Calculated properties

At the r²SCAN level, TaZr₄N₄ [I4/m] shows a bulk modulus of 244 GPa.